{"compound": "MoCl4 on Si-terminated Mo3Si(110) with 5.9 I atoms per nm² preadsorbed", "system": "surface cell area 1.35 nm²", "method": "r2SCAN+rVV10//rev-vdW-DF2", "remark": "a rough estimate, and no saddle", "barrier to passage of the molecule through the surface layer, measured from the gas phase [eV]": 0.52}